{"formula": "Ag", "sg": "Fm-3m", "case": "(001) surface, 12.4 Å film", "xc": "DFT-PBE", "work function [eV]": 4.2, "expt.": "work function = 4.64 eV (fcc, single crystal, (001) face)"}
{"formula": "hexagonal Na₃Bi", "sg": "P6₃/mmc", "case": "(0001) surface, d_slab = 8.4 Å", "xc": "DFT-PBEsol", "work function [eV]": 3.8}
{"formula": "MoB4", "sg": "Immm", "case": "(110) surface, 7.6 Å film", "xc": "DFT-PBE", "work function [eV]": 5.0}
{"formula": "tetragonal WMoSi₄", "sg": "I4₁/amd", "case": "(001) surface, d_slab = 7.8 Å", "xc": "DFT (r2SCAN)", "work function [eV]": 4.6}
{"formula": "monoclinic HfNiGeSi", "sg": "P2₁/m", "case": "(010) surface, d_slab = 3.7 Å", "xc": "DFT-PBEsol", "work function [eV]": 4.5}
{"formula": "γ''-FeN", "case": "(110) surface, d_slab = 9.0 Å", "xc": "DFT-PBE", "work function [eV]": 5.0}
{"formula": "TaAs", "case": "(100) film, about 9 Å thick, with P for the outermost As", "xc": "RPBE", "work function [eV]": 4.3}
{"formula": "D023 HfAl3", "sg": "I4/mmm", "case": "(100) surface, 10.0 Å film", "xc": "DFT-PBEsol", "work function [eV]": 4.0}